compound & system & theory & remark & result \\
\hline
vacant O site with H and F introduced, near the interface of amorphous SiO2 on amorphous InGaZnO4 & 5.6 Å into the a-SiO2 from interface 1 & HISS & one site in one model; a lower state of another sort isn't counted; not checked against measurements & E_b (>0 bound, free-atom H and F reference), q = +2 conserved 8.04 eV; binding energy (positive if bound) relative to free H and F atoms, Fermi level at the VBM of amorphous InGaZnO4 8.04 eV; E_b relative to isolated H and F atoms, one each (E_b > 0 if bound), E_F at midgap of a-InGaZnO4 8.04 eV; binding energy relative to a free H atom and a free F atom (positive if bound), Fermi level at the CBM of amorphous InGaZnO4 8.04 eV \\
O vacancy with added H and F near the interface of SiO2 on Si0.75Ge0.25(001) strained to Si & located in Si0.75Ge0.25, interface 1 at a distance of 0.3 Å & DFT (r2SCAN) & one site in one model; not checked against measurements & E_b (>0 bound, free-atom H and F reference), q = 0 conserved 7.67 eV; binding energy (positive if bound) relative to a free H atom and a free F atom (Fermi level at the VBM of Si0.75Ge0.25) 7.67 eV; binding energy (positive if bound) relative to a free H atom and a free F atom (Fermi level at mid-gap of Si0.75Ge0.25) 7.67 eV; binding energy (positive if bound) relative to a free H atom and a free F atom (Fermi level at the CBM of Si0.75Ge0.25) 7.67 eV \\